Crystal  Space group  Functional  Range-separation parameter [Å⁻¹]
Li2ZnSnS4  Pc  a fit to the RPA's screening (on r2SCAN's bands)  1.21